First-principles data

## GaCd₂Ag₂AsTe₆ (Cm)
r²SCAN results
magnetic moment: 0.00 μB/atom

## SnNb₆As (Pm-3)
r2SCAN+rVV10 results
magnetic moment: 0.00 μB/atom

## TaHgBa₂O₆ (Fm-3m)
r²SCAN results
magnetic moment: 0.00 μB/atom

## Ag2Ni3(TeO6)(TeO3) (P1)
r2SCAN+U results
magnetic moment: 0.00 μB/atom

## MnNdB₄ (Pbam)
r²SCAN results
remark: 4f moments left out
magnetic moment: 0.00 μB/atom

## ordered Sc₀.₅In₀.₅N (R-3m)
r2SCAN+rVV10 results
magnetic moment: 0.00 μB/atom

## CsIO3 (R3m)
r²SCAN results
magnetic moment: 0.00 μB/atom

## ScInSe2 (R-3m)
r2SCAN+rVV10 results
magnetic moment: 0.00 μB/atom

## AlRbF₄ (P4/mbm)
r²SCAN results
magnetic moment: 0.00 μB/atom

## scheelite-type CrSrO₄
r²SCAN results
magnetic moment: 0.00 μB/atom

## MnRhO4 (P21/c)
r2SCAN+U results
remark: the magnetic order is undecided
magnetic moment: 0.33 μB/atom

## NiVTaB₂ (Imm2)
r²SCAN results
magnetic moment: 0.00 μB/atom

## GaGeSe (P-3m1)
r2SCAN+D4 results
magnetic moment: 0.00 μB/atom

## ordered Ga₀.₁₂₅Al₀.₈₇₅Sb (F-43m)
r2SCAN+rVV10 results
magnetic moment: 0.00 μB/atom

## RhAsTe (P2₁3)
r²SCAN results
magnetic moment: 0.00 μB/atom

## LiCr(TeO3)2 (P3)
r2SCANh results
magnetic moment: 0.00 μB/atom

## Cu₃La₃Sb₄ (I-43d)
r²SCAN results
magnetic moment: 0.00 μB/atom

## Nb₇Sr₆O₂₁ (R-3)
r2SCAN+rVV10 results
magnetic moment: 0.00 μB/atom

## Pt₃NiO₆ (Cmmm)
r2SCAN+U results
magnetic moment: 0.00 μB/atom

## ZnMgNa₂P₂ (Pna2₁)
r²SCAN results
magnetic moment: 0.00 μB/atom

## Ta2Mo4C3N3 (Imm2)
r²SCAN results
magnetic moment: 0.00 μB/atom

## Pb2SnGeTe4 (P1)
HSE06 results
magnetic moment: 0.00 μB/atom

## V₂PdCa₂O₈ (P-1)
r²SCAN results
magnetic moment: 0.00 μB/atom

## Ba2Mg3PbSb3 (P-3m1)
r²SCAN results
magnetic moment: 0.00 μB/atom

## MgWMo2N6 (R3m)
r2SCANh results
magnetic moment: 0.00 μB/atom

## HfB₂O₅ (I4/mcm)
r²SCAN results
magnetic moment: 0.00 μB/atom

## GeSO₄ (Pnma)
r2SCAN+rVV10 results
magnetic moment: 0.00 μB/atom

## In₃BrCl₃ (Pm-3m)
r2SCAN+rVV10 results
magnetic moment: 0.00 μB/atom

## TaIrCsO₆ (Imma)
r²SCAN results
magnetic moment: 0.00 μB/atom

## 1T-ZrTe2 (P-3m1)
r2SCAN+D4 results
magnetic moment: 0.00 μB/atom

## Cr₄Ta₂Si₅ (Ibam)
r²SCAN results
magnetic moment: 0.00 μB/atom

## LiN2 (R-3m)
vdW-DF3-opt2 results
magnetic moment: 0.00 μB/atom